Simulation summary

Crystal, Symmetry, Case, Functional, Bulk modulus B [GPa]
RbVN2, No. 227, lattice parameters set to CsVN2 values, SG4, 101